Simulation summary

At the r2SCAN with hybrid band edges level, amorphous Ta0.9Zr0.1O1.49N0.64 on GaN (remark: a learned potential made the glass) shows a valence band offset Ev(GaN) − Ev(Ta0.9Zr0.1O1.49N0.64) of 0.099 eV.

At the r2SCAN with HSE06 band edges level, crystalline HfTiN2/a-HfSiO4 (remark: a learned potential made the glass; doubtful) shows an EF − Ev at the interface of 4.904 eV.

According to r2SCAN with HSE06 band edges, largely disordered NiPb/a-Al2O3, with 2 interfacial O atoms per nm² (remark: a learned potential made the glass; doubtful) has an EF − Ev at the interface of 3.785 eV.

According to r2SCAN+rVV10 with HSE06 band edges, the Ni(100)/1L BiOCl junction (remark: this method failed a lab check: a barrier's change between two contacts, against spectra) has an EF − Ev at the interface of 3.851 eV.

At the r2SCAN with HSE06 band edges level, crystalline PtW/a-HfO2 (remark: a learned potential made the glass; doubtful) shows an EF − Ev at the interface of 3.583 eV.

According to r2SCAN with HSE06 band edges, crystalline W3HfN4/a-HfO2, with 4.5 interfacial O atoms per nm² (remark: a learned potential made the glass; doubtful) has an EF − Ev at the interface of 3.404 eV.

According to r2SCAN with HSE06 band edges, crystalline CuV on amorphous Al2O3 with 7 O/nm² between them (remark: a learned potential made the glass; doubtful) has an EF − Ev at the interface of 4.068 eV.

According to r2SCAN with HSE06 band edges, largely disordered Ba3Pt/a-HfO2, with 2 interfacial O atoms per nm² (remark: a learned potential made the glass; doubtful) has an EF − Ev at the interface of 4.637 eV.